Simulation summary

crystal; space group; case; theory; remark; result
the reaction CH3CC* → CH2CC* + H* on Al-terminated Al3Ti(110); -; -; rev-vdW-DF2; this method missed its lab check; activation energy from the adsorbed reactant 1.29 eV
gaseous Ru(SiH3)Cp; -; -; ωB97X-D3(BJ); -; dipole moment 4.28 D
MgO; No. 225; F replacing O (FO), charge +1, atom: Mg with 5 O at 2.01 to 2.08 Å and 1 F at 2.21 Å, 2.2 Å from the defect; r2SCAN ΔSCF; "such values missed their lab check, which had only other elements; the frozen core may make Mg's shifts 10 to 20% too large"; "Mg 2p XPS chemical shift relative to the defect-free host 0.74 eV; initial-state contribution to the Mg 2p core-level shift relative to the perfect crystal 0.71 eV; final-state contribution to the Mg 2p core-level shift relative to the perfect crystal 0.03 eV"
β-Si3N4(0001) with 6.0 OH/nm² and 6.0 NH/nm²; -; bis(tert-butylimido)bis(dimethylamido)molybdenum adsorbed, 1.50 nm² cell; transition-state theory on HSE06-D3(BJ)//r2SCAN+rVV10; "not checked against measurements; the slab has a lower form"; "Arrhenius activation energy of molecular desorption at 250 °C 1.11 eV; log10[k_des,mol (s⁻¹)] at 150 °C 7.1; log10[k_des,mol (s⁻¹)] at 250 °C 9.7; log10[k_des,mol (s⁻¹)] at 350 °C 11.4; log10[k_des,mol (s⁻¹)] at 450 °C 12.6"
SiH3F* → SiH2F* + H* on the Si-terminated tetragonal MoSi2(112) surface; -; -; rev-vdW-DF2; -; "Si-H bond length in the transition state (breaking bond) 1.66 Å; magnitude of the imaginary vibrational wavenumber at the saddle point, slab kept rigid 100 1/cm; Q_ads^TS (Bader, net) -0.27 e; zero-point energy correction to the forward activation energy -0.07 eV"
isolated neutral N–Au diatomic system; -; lowest electronic state found, head-on collision, by centre-of-mass energy; scalar-relativistic Hartree-Fock; not checked against measurements; "minimum interatomic separation R_min in a collision at 1000 eV 0.4753 Å; minimum interatomic separation R_min in a collision at 3000 eV 0.3187 Å"
amorphous In-Ga oxide (In:Ga = 1:1); -; O atom (bonded to 2 In and 2 Ga at 1.85 to 2.34 Å), defect-free, quenched sample 2; r2SCAN with semicore states; "such values missed their lab check; a learned potential made the glass"; ¹⁷O QCC (C_Q) 4.01 MHz
reaction H2* + Cl* → HCl* + H* on Al-terminated θ-CuAl2(001) precovered with 9.6 Cl per nm²; -; 1.46 nm² cell; harmonic transition-state theory on RPBE//rev-vdW-DF2; "the surface itself rearranges; an adsorbed state may be short-lived; the layer has a lower arrangement that the search missed; the barrier may be too high, as the path starts above the reactants' lowest state; may include a further rebuilding of the surface"; "log₁₀(k1/s⁻¹), forward step, per site with θ = 1 for each adsorbed reactant, T = 200 °C -8.4; log₁₀(k1/s⁻¹), forward step, per site with θ = 1 for each adsorbed reactant, T = 300 °C -5.3; log₁₀(k1/s⁻¹), forward step, per site with θ = 1 for each adsorbed reactant, T = 400 °C -3.1"